Calculated properties

reaction Ru(dmpd)2* → Ru(CH3C(CH)CHC(CH2)CH3)(dmpd)* + H* on Ru(10-15) precovered with 11.8 H per nm², 1.69 nm² cell, dmpd: 2,4-dimethylpentadienyl
functional: optB88-vdW//rev-vdW-DF2
remark: the same calculation in rev-vdW-DF2 missed its lab check on clean surfaces' barriers
energy of the transition state relative to the gas-phase reactant: -2.01 eV

conversion of surface-bound CH3CH2I to surface-bound CH2CH2I and one H adatom on Rh(111) with acac preadsorbed at an areal density of 1.9 nm⁻², 1.57 nm² cell, acac: acetylacetonate
functional: rev-vdW-DF2
remark: this method missed its lab check on clean surfaces' barriers; any barrier to entering the layer is left out
energy of the transition state relative to the gas-phase reactant: -0.24 eV

HCOOH(ads) → HCOO(ads) + H(ads) on Mo(110) at a C6H6 precoverage of 1.7 nm⁻², A = 1.75 nm²
functional: rev-vdW-DF2
remark: this method missed its lab check on clean surfaces' barriers; any barrier to entering the layer is left out
energy of the transition state relative to the gas-phase reactant: -1.17 eV